MS2 predicts that monoclinic CHf2N3Zr2 (space group Cm) (4:4 superlattice) has an electronic DOS in a window of about ±0.4 eV centered on the Fermi energy of 0.270 states/eV per atom.
DFT (LDA) gives trigonal Ge2S3Se4Sn2Te (space group P3m1) (2:2 superlattice) an electronic DOS in a window of about ±0.4 eV centered on the Fermi energy of 0.301 states/eV per atom.